A surface F atom (bonded to Hf; 0.5 Å below the adsorbate-free surface's top heavy atom) beside intact adsorbed ClF3 on fluorinated monoclinic HfO2(-111) surface (18.3 F/nm²) (at a coverage of 0.76/nm²) was studied in HSE06 ΔSCF on r2SCAN+rVV10 geometries (remark: its lab check passed, but had no case like this; the surface is metastable, as it has a lower form; partly dissociated, with a bond stretched by over 18%; a bond of the surface opens), where its EB(F 1s) (adsorbate-free surface E_vac = 0, calibrated to one experimental line) equals 691.17 eV. Within r2SCAN ΔSCF on r2SCAN+rVV10 geometries, an F atom (in F3S; bonded to S; F-S 1.75 Å; one of 2 alike) of reacted SF6 (split into F3S (on Ge), F (on Ge) and 2 × F (on Si)) on adsorbate-free (100) surface of Si0.5Ge0.5 with p(2×2)-ordered tilted dimers (at a coverage of 0.82/nm²) (remark: its lab check passed, but had no case like this; one random arrangement of the alloy; other products may be lower) is found to have an EB(F 1s) (adsorbate-free surface E_vac = 0, calibrated to one experimental line) of 689.05 eV. Within HSE06 ΔSCF on r2SCAN+rVV10 geometries, an F atom (in F5W; bonded to W; F-W 1.88 Å) of reacted WF6 (split into F5W (on In and O) and F (on In)) on clean (111) facet of bixbyite-structured In2O3 (at a coverage of 0.56/nm²) (remark: its lab check passed, but had no case like this; other products may be lower; less sure, as electrons probably drifted into a level that the hole pulls down) is found to have an EB(F 1s) (adsorbate-free surface E_vac = 0, calibrated to one experimental line) of 690.36 eV.